orthorhombic ordered In0.5Ga1.5Sn in Cmmm by DFT (r2SCAN) => mean Bader basin volume (In) 23.3 Å³, mean Bader basin volume (Ga) 20.5 Å³, mean Bader basin volume (Sn) 25.4 Å³
orthorhombic CrVO4 in Pmn2_1 by r2SCAN+U => mean Bader basin volume (Cr) 7.5 Å³, mean Bader basin volume (V) 6.3 Å³, mean Bader basin volume (O) 11.5 Å³
monoclinic K3TbY2S6 in C2/m by r2SCAN+rVV10 => mean Bader basin volume (K) 20.6 Å³, mean Bader basin volume (Tb) 16.2 Å³, mean Bader basin volume (Y) 14.5 Å³, mean Bader basin volume (S) 33.2 Å³
orthorhombic Na2NiO3 in Fddd by r2SCAN+U => mean Bader basin volume (Na) 7.2 Å³, mean Bader basin volume (Ni) 7.3 Å³, mean Bader basin volume (O) 12.5 Å³
tetragonal SrTi2Sb2O in P4/mmm by DFT (r2SCAN) => mean Bader basin volume (Sr) 20.8 Å³, mean Bader basin volume (Ti) 10.7 Å³, mean Bader basin volume (Sb) 39.0 Å³, mean Bader basin volume (O) 12.8 Å³
Sc2Mn12P7 in P-6 by DFT (r2SCAN) => mean Bader basin volume (Sc) 10.5 Å³, mean Bader basin volume (Mn) 11.0 Å³, mean Bader basin volume (P) 17.4 Å³
rhombohedral BaPdAu2 in R-3m by DFT (r2SCAN) => mean Bader basin volume (Ba) 27.8 Å³, mean Bader basin volume (Pd) 23.0 Å³, mean Bader basin volume (Au) 25.8 Å³
trigonal Rb2CuRhBr6 in P-3m1 by r2SCAN+rVV10 => mean Bader basin volume (Rb) 28.4 Å³, mean Bader basin volume (Cu) 12.2 Å³, mean Bader basin volume (Rh) 14.4 Å³, mean Bader basin volume (Br) 33.0 Å³